DFT results

We ran r2SCAN on ZnTiNb2O8 (No. 15) and found that its net spin moment is 0.00 μB per atom.
We ran r2SCAN+rVV10 on SrIn2P2 (P63/mmc) and found that its ground-state exciton binding energy including lattice screening is 0.0041 eV, its ground-state exciton radius with lattice screening is 109.6 Å, its proportion of the lowest exciton's binding energy removed by lattice screening, whether it is direct or indirect is 56 % and its phonon energy ħω below which 90% of the lattice screening arises is 40 meV.
When K2PtO2 (No. 71) is calculated with derived from AMSET without the carriers' screening of phonons (r2SCAN's bands fitted to HSE06's, with spin-orbit coupling), and from the phonons' Boltzmann equation (r2SCAN+rVV10), the ZT_max (p-type, T = 600 K, κph scaled from 300 K) is 0.0303.
When Y2BiO2 (No. 139) (wavelength: 633, thickness: 10) is calculated with PBEsol, the minimum plasma frequency over polarization directions is 0.31 eV, the second-highest principal plasma energy divided by the highest is 1, the spectral width of the transparent region above the lowest plasmon frequency is 0.27 eV, the spectral reflectance at 633 nm is 55 %, the −ε1/ε2 at 633 nm is 0.00 and the lightness index L* is 52.
We ran linear response in PBEsol on CaNi5Si2 (Immm) and found that its electron-phonon coupling parameter λel-ph is 0.25.
When Ca2MnZn2As2O2 (No. 139) is calculated with r2SCAN, the theoretical energy band gap is 0.00 eV.
We ran r2SCAN on MoAl12 (No. 204) and found that its formation energy per atom is -0.11 eV atom⁻¹.
We ran r2SCAN+rVV10 on Cu2ZnSiTe2S2 (C2) and found that its dn_avg/dP is 1.82 10⁻³ per GPa, its maximum stress-optic coefficient is 43.6 per TPa, its maximum acousto-optic figure of merit M2 for longitudinal waves is 9.42 10⁻¹⁵ s³/kg and its maximum Brillouin figure of merit n⁷p²/(ρv) is 571.4 10⁻⁹ m² s/kg.
We ran r2SCAN+rVV10 on NaAuTe (No. 194) and found that its formation energy per atom is -0.58 eV atom⁻¹.
We ran r2SCAN on GdAlO3 perovskite (Pnma) (remark: without scattering by spins) and found that its r2SCAN-BTE κl ∥ a at 300 K is 8.68 W/(m K), its phonon thermal conductivity along b at 300 K from r²SCAN Boltzmann transport calculations is 10.01 W/(m K), its phonon thermal conductivity along the c axis at 300 K from r2SCAN Boltzmann transport calculations is 11.08 W/(m K), its isotopically pure average lattice thermal conductivity at 300 K (r2SCAN, BTE) is 10.01 W/(m K) and its max. principal κL (300 K, BTE, r2SCAN) is 11.08 W/(m K).
We ran HSE06 with independent particles on elpasolite Cs2NaScF6 (Fm-3m) and found that its Abbe number νd calculated with HSE06 bands is 86.0, its electronic dielectric constant ε∞ (HSE06, IPA) is 2.27 and its HSE06 absorption coefficient at 193 nm is 0 per μm.
We ran a calculation of effective masses (r2SCAN on HSE06's structure, without spin-orbit coupling) on zircon-type scandium vanadate and found that its energy separation between the highest and second-highest valence bands at the VBM k-point is 0.27 eV.
We ran HSE06 with spin-orbit coupling where it matters, averaged at 300 K, over all directions on Ca4ZnO5 (No. 79) and found that its average hole effective mass (HSE06) is 2.82 mₑ.
When the (111) surface of PdAu7 (Fm-3m) is calculated with r2SCAN, the specific surface energy is 0.98 J/m².
We ran r2SCAN on Ce5Zr3O16 (C222) and found that its net spin moment is 0.00 μB per atom.
We ran r2SCAN on the (001) surface of MnFe14Ga (Cmmm) and found that its specific surface energy is 2.11 J/m².
When Mn3Co3Ga2 (R3m) (double counting: fixed, bands: r2scan, kelvin: 600) is calculated with r2SCAN+DMFT at 600 K with a fixed double counting, the relative change in resistivity for a tenfold reduction in the assumed scattering rate is 4 %, the thermoelectric power factor S²σ of the paramagnetic phase at 600 K from DMFT is 0.4 μW/(cm K²) and the κe(600 K) from paramagnetic DMFT is 6.5 W/(m K).
We ran r2SCAN+rVV10 on BaPbCl2F2 (No. 129) and found that its net spin moment is 0.00 μB per atom.
When dicalcium cuprate (No. 71) is calculated with r2SCAN+U (remark: without scattering by spins), the lattice thermal conductivity along the a axis at 300 K from the Boltzmann transport equation with r2SCAN+U is 8.74 W/(m K), the lattice thermal conductivity along the b axis at 300 K (BTE, r2SCAN+U) is 11.34 W/(m K), the r²SCAN+U Boltzmann transport lattice thermal conductivity κ_lat along [001] at 300 K is 9.04 W/(m K), the largest principal value of the r2SCAN+U BTE lattice thermal conductivity tensor at 300 K is 11.34 W/(m K) and the average κL at 300 K without isotope scattering (r2SCAN+U, phonon BTE) is 9.83 W/(m K).
We ran Boltzmann equation in r2SCAN on Ca3Al2Sn2SiO12 (No. 142) and found that its wave-like tunneling fraction of the lattice thermal conductivity at 300 K from the Boltzmann transport equation with r2SCAN is 12.28 %, its anisotropy factor κ_lat(max)/κ_lat(min) at T = 300 K from the BTE with the r2SCAN meta-GGA is 1.10, its κ_lat along the lowest-conductivity axis (T = 300 K, BTE, r²SCAN) is 6.64 W/(m K), its average relative linewidth ⟨Γ/ω⟩ at 300 K from the r2SCAN phonon Boltzmann equation is 1.04 % and its κl,avg at T = 300 K (r²SCAN) is 6.85 W/(m K).
We ran Boltzmann equation in r2SCAN on CaIn10O16 (R3m) and found that its wave-like tunneling fraction of the lattice thermal conductivity at 300 K from the Boltzmann transport equation with r2SCAN is 9.67 %, its anisotropy factor κ_lat(max)/κ_lat(min) at T = 300 K from the BTE with the r2SCAN meta-GGA is 1.10, its κ_lat along the lowest-conductivity axis (T = 300 K, BTE, r²SCAN) is 5.32 W/(m K), its average relative linewidth ⟨Γ/ω⟩ at 300 K from the r2SCAN phonon Boltzmann equation is 1.76 % and its κl,avg at T = 300 K (r²SCAN) is 5.68 W/(m K).
We ran r2SCAN+rVV10 on ThCoSn (No. 189) and found that its mass per unit volume is 10.93 g/cm³, its decomposition energy (negative if stable) is -14 meV atom⁻¹, its energy of cohesion is 5.40 eV atom⁻¹ and its total density of states (TDOS) at EF is 0.26 per eV per atom.
We ran Boltzmann equation in r2SCAN on sodium orthoantimonate (No. 13) and found that its wave-like tunneling fraction of the lattice thermal conductivity at 300 K from the Boltzmann transport equation with r2SCAN is 11.53 %, its anisotropy factor κ_lat(max)/κ_lat(min) at T = 300 K from the BTE with the r2SCAN meta-GGA is 1.55, its κ_lat along the lowest-conductivity axis (T = 300 K, BTE, r²SCAN) is 2.63 W/(m K), its average relative linewidth ⟨Γ/ω⟩ at 300 K from the r2SCAN phonon Boltzmann equation is 2.79 % and its orientation-averaged phonon thermal conductivity at 300 K from r²SCAN Boltzmann transport calculations is 3.32 W/(m K).
When Na2USe3 (No. 12) is calculated with r2SCAN+rVV10, the volume per atom is 25.7 A^3/atom.
We ran Boltzmann equation in PET-MAD, on a structure that the potential relaxed and DFT didn't on CuAlSeS (No. 24) (temperature: 300) and found that its mean phonon thermal conductivity κph at 300 K from the Peierls-Boltzmann equation with a learned interatomic potential is 4.52 W/(m K), its highest principal lattice thermal conductivity at 300 K from the Peierls–Boltzmann equation with a machine-learned force field is 4.57 W/(m K), its lattice thermal conductivity along the least conductive direction at 300 K (BTE, machine-learned potential) is 4.50 W/(m K), its ratio of maximum to minimum directional lattice thermal conductivity at 300 K from the Boltzmann transport equation with a machine learning interatomic potential is 1.02, its κL,avg (300 K, isotopically pure, BTE, MLIP) is 4.56 W/(m K) and its average phonon linewidth-to-frequency ratio at 300 K from the Boltzmann transport equation with a machine-learned interatomic potential is 2.87 %.
We ran HSEsol on CaBi2Te4 (No. 166) and found that its theoretical energy band gap is 1.20 eV.
We ran Boltzmann equation in the hybrid HSE06 on CsMgVF6 (No. 74) (temperature: 300) and found that its mean relative phonon linewidth at 300 K (BTE, HSE06) is 4.04 % and its HSE06 BTE fraction of phonon thermal conductivity arising from intermode tunneling at 300 K is 31.28 %.
When La3GaO6 (No. 36) is calculated with r2SCAN, the electronic dielectric constant is 4.03.
We ran r2SCAN on Ag2Si (No. 225) and found that its bulk elastic modulus is 94 GPa.
When AlSiCN (No. 156) is calculated with fully quasi-harmonic phonons in HSE06 (with r2SCAN's k-mesh correction), the mean linear thermal expansivity at T = 300 K from fully quasi-harmonic HSE06 phonons is 2.6 ppm/°C.
We ran MPB, on r2SCAN with the gap of HSE06 on Ra3Sc4O9 (No. 166) and found that its min. wavelength for anomalous dispersion (negative β2) in a waveguide is 591 nm.
We ran r2SCAN on CaLaC (No. 160) (spin-orbit: if heavy) and found that its r2SCAN electron-phonon resistivity at 300 K in the lowest-resistivity direction, including any SOC correction is 16.90 micro-ohm cm, its ρ_max/ρ_min over directions (r2SCAN, SOC-corrected where applicable) is 15.55, its ρph(77 K) from Ziman's resistivity formula is 2.88 micro-ohm cm, its r2SCAN phonon-limited temperature coefficient of resistivity α at 300 K with any correction for spin-orbit coupling is 0.403 % per K, its electron transport relaxation time τtr at 300 K (Drude model, r2SCAN, incl. any SOC correction) is 34.9 fs and its r²SCAN intraband plasma frequency with spin-orbit coupling correction, if any is 2.39 eV.